## ScMg$_{14}$Zr [No. 123]
DFT-r2SCAN results
distance between nearest magnesium atoms: 3.05 Å
nearest-neighbour Mg–Zr distance: 3.08 Å
nearest-neighbour Sc–Mg distance: 3.11 Å

## CsRbPdI4 [Pmmm]
r²SCAN+rVV10 results
nearest-neighbour Pd–I distance: 2.64 Å
nearest-neighbour Rb–I distance: 3.73 Å
nearest-neighbour Cs–I distance: 3.84 Å

## Y$_6$Ir$_5$Ag [No. 71]
DFT-r2SCAN results
nearest-neighbour Y–Ir distance: 2.95 Å
nearest-neighbour Y–Ag distance: 3.01 Å

## Zr$_4$CoRu$_3$ [No. 123]
DFT-r2SCAN results
nearest-neighbour Zr–Co distance: 2.80 Å
nearest-neighbour Zr–Ru distance: 2.81 Å

## La$_8$ZnIn$_3$ [No. 36]
DFT-r2SCAN results
nearest-neighbour La–Zn distance: 3.10 Å
nearest-neighbour La–In distance: 3.25 Å

## RbK2IrH6 [Fm-3m]
DFT-r2SCAN results
nearest-neighbour Ir–H distance: 1.67 Å
nearest-neighbour Rb–H distance: 2.58 Å
nearest-neighbour K–H distance: 3.04 Å

## VPd$_{14}$Al [No. 123]
DFT-r2SCAN results
distance between nearest palladium atoms: 2.70 Å
nearest-neighbour V–Pd distance: 2.70 Å
nearest-neighbour Pd–Al distance: 2.71 Å

## CsTl$_2$NbO$_4$ [No. 31]
r²SCAN+rVV10 results
nearest-neighbour Nb–O distance: 1.81 Å
nearest-neighbour Tl–O distance: 2.48 Å
nearest-neighbour Cs–O distance: 2.97 Å

## Tutton salt K$_2$Ni(SeO$_4$)$_2$·6H$_2$O
r²SCAN+U results
nearest-neighbour H–O distance: 0.98 Å
nearest-neighbour Se–O distance: 1.64 Å
nearest-neighbour Ni–O distance: 2.01 Å
nearest-neighbour K–O distance: 2.74 Å

## Hf6AuSn [Pm-3]
DFT-r2SCAN results
distance between nearest hafnium atoms: 2.71 Å
nearest-neighbour Hf–Au distance: 3.06 Å
nearest-neighbour Hf–Sn distance: 3.08 Å

## SrCu$_3$Hf$_4$O$_{12}$ [No. 204]
DFT-r2SCAN results
nearest-neighbour Cu–O distance: 1.99 Å
nearest-neighbour Hf–O distance: 2.09 Å
nearest-neighbour Sr–O distance: 2.74 Å

## CePaN2Te [I4mm]
DFT-r2SCAN results
nearest-neighbour Pa–N distance: 2.21 Å
nearest-neighbour Ce–N distance: 2.40 Å
nearest-neighbour Pa–Te distance: 3.51 Å

## Ca2Pd3Sb4 [I4/mmm]
DFT-r2SCAN results
nearest-neighbour Pd–Sb distance: 2.60 Å
nearest-neighbour Ca–Pd distance: 3.24 Å
nearest-neighbour Ca–Sb distance: 3.27 Å

## KLiSrI$_4$ [No. 11]
r²SCAN+rVV10 results
nearest-neighbour Li–I distance: 2.66 Å
nearest-neighbour Sr–I distance: 3.27 Å
nearest-neighbour K–I distance: 3.41 Å

## Li4Sc3USe8 [R-3m]
DFT-r2SCAN results
nearest-neighbour Li–Se distance: 2.71 Å
nearest-neighbour Sc–Se distance: 2.74 Å
nearest-neighbour U–Se distance: 2.86 Å

## EuCuIn$_4$ [No. 63]
DFT-r2SCAN results
nearest-neighbour Cu–In distance: 2.63 Å
distance between nearest indium atoms: 2.96 Å
nearest-neighbour Eu–In distance: 3.25 Å